Computed values

DFT (r2SCAN) predicts that tetragonal PtCo (space group P4/nmm) has an interband imaginary permittivity ε″ at 3 eV of 13 and an interband imaginary permittivity ε″ at 5 eV of 5.6.

DFT (r2SCAN) predicts that monoclinic TlCsCO3 (space group C2/m) has a shortest C–O distance of 1.27 Å, a shortest Tl–O distance of 2.54 Å and a shortest Cs–O distance of 3.01 Å.

DFT (r2SCAN) gives rhombohedral GaZnPdCa (space group R3m) a mean atomic volume of 20.7 Å^3/atom.

DFT (r2SCAN) gives rhombohedral AuAg3Ca3 (space group R-3) a D(EF) with spin-orbit interaction of 0.39 per eV per atom.

DFT (r2SCAN) predicts that tetragonal Hg5Mn2 (space group P4/mbm) has a small-sphere absorption in water over the 400–700 nm range of 12 μm²/μm³ and a small-sphere absorption in water over the 700–1350 nm range of 3.3 μm²/μm³.

DFT (r2SCAN) predicts that ErCu3O2(SeO3)2Cl (space group Pmmn) has a density of states effective mass for electrons of 3.0 m0, a Nc at 300 K of 1.3e+20 cm⁻³, a separation between the lowest conduction band and the next one of the same spin of 0.00 eV, an energy offset to the CBM of the other spin channel of 1.57 eV, a hole effective mass mp* of 2.0 m0 and a hole DOS mass mdh of 1.7 m0.

DFT (r2SCAN) predicts that hexagonal Zr6Ge2Si (space group P-62m) has a plasma frequency of 2.71 eV, a √⟨v_F²⟩ of 3.61 ×10⁵ m/s, a bulk resistivity × electron mean free path of 25.2 ×10⁻¹⁶ Ω m², a min. plasma freq. of 1.72 eV, a max. plasma freq. of 4.01 eV and a product of bulk resistivity and mean free path (ρ0λ) along the optimal axis of 11.4 ×10⁻¹⁶ Ω m².

DFT (r2SCAN) gives tetragonal SnTi2 (space group I4/mmm) a magnitude of the Ti spin magnetic moment with spin-orbit coupling of 0.58 μB.

DFT (r2SCAN) predicts that orthorhombic In4Ni2MgSr (space group Amm2) has a L* of 79, a CIELAB a* of 1, a b* (CIELAB color) of 0.00 and a C* of 1.

DFT (r2SCAN) gives orthorhombic InZn2Ir2RhY3 (space group Amm2) an avg. Bader charge (Y) of 1.70 e, an avg. Bader charge (Rh) of -1.29 e, an avg. Bader charge (Ir) of -1.92 e, an avg. Bader charge (Zn) of -0.04 e and an avg. Bader charge (In) of 0.12 e.

DFT (r2SCAN) gives MgPt2Zn (space group P4/mmm) a small-sphere absorption in water over the 400–700 nm range of 19 μm²/μm³ and a small-sphere absorption in water over the 700–1350 nm range of 5.5 μm²/μm³.

DFT (r2SCAN) predicts that orthorhombic Ru5VNb6 (space group Cmmm) has an interband imaginary permittivity ε″ at 3 eV of 26 and an interband imaginary permittivity ε″ at 5 eV of 19.

DFT (r2SCAN) gives rhombohedral BiAg3Mg4 (space group R-3m) a shortest Mg–Ag distance of 2.75 Å and a shortest Mg–Bi distance of 3.08 Å.

DFT (r2SCAN) gives orthorhombic Al6CuPd5 (space group Cmmm) a density of states at the Fermi level of 0.26 per eV per atom.

r2SCAN + SOC predicts that triclinic C8H8N2Na2O14U (space group P-1) has a spin-orbit-induced spin splitting in the valence band of 0.00 meV, a valence-band linear Rashba/Dresselhaus spin-splitting coefficient of 0.00 eV Å, a magnitude of the conduction-band spin splitting of 0.00 meV and a spin-splitting coefficient αCB of 0.00 eV Å.

DFT (r2SCAN) gives CoSi3P3 (space group P21) a density of states effective mass for electrons of 2.7 m0, a Nc at 300 K of 1.1e+20 cm⁻³, an energy of the next conduction band above the lowest one of 0.00 eV, a hole effective mass mp* of 1.4 m0, a hole DOS mass mdh of 3.5 m0 and an effective density of states in the valence band at 300 K of 1.6e+20 cm⁻³.